monoclinic ZrO$_2$ (P2$_1$/c), $\mathrm{H_{i}}$-$\mathrm{Mg_{Zr}}$ complex, charge 0, spin 1/2, about C1 symmetry, nucleus: Zr with 7 O at 2.08 to 2.19 Å, 2.08 Å from the atom with the most spin
functional: PBEsol on HSE06 geometries
remark: this charge is never the stable one; the isotropic part is numerically unsure by about 3 MHz; the isotropic part lacks core polarization
isotropic ⁹¹Zr hyperfine coupling a: 10.6 MHz

ordered Hf$_{0.5}$Zr$_{0.5}$O$_2$ (Pc), point defect $\mathrm{Y_{Hf}}$, polar orthorhombic phase, Hf and Zr in alternate (001) planes, charge +1, spin 1, about C1 symmetry, nucleus: Zr with 7 O at 2.06 to 2.24 Å, 4.21 Å from the atom with the most spin
functional: HSE06
remark: a lower, rearranged state exists; the defect's images may have set the spin's place; the isotropic part is numerically unsure by about 3 MHz; the isotropic part lacks core polarization
isotropic ⁹¹Zr hyperfine coupling a: 6.72 MHz